Crystal  Symmetry  System  Functional  Heat of formation [eV per atom]
GdIn$_{7}$Se$_{20}$ (gadolinium indium selenide)  P1, no. 1  -  r2SCAN+rVV10  -0.55
K$_{2}$PbHgTe$_{4}$ (potassium lead mercury telluride)  I$\bar{4}$2m, no. 121  -  r2SCAN+rVV10  -0.62
YNiSi  P63/mmc  no spin  r2SCAN  -0.82
KLiRa$_{7}$Ni$_{7}$C$_{16}$  Pm, no. 6  -  r2SCAN  -0.02
Ga2ThI6  P21/c  -  r2SCAN+rVV10  -0.91
Na2Mg2Zr8In3N4  P3m1  -  PBEsol  -0.97
palmierite-type Ba$_{3}$Nb$_{2}$O$_{8}$  R$\bar{3}$m, no. 166  -  r2SCAN  -3.16
Nb2Se3  P63/mmc  -  r2SCAN+rVV10  -0.91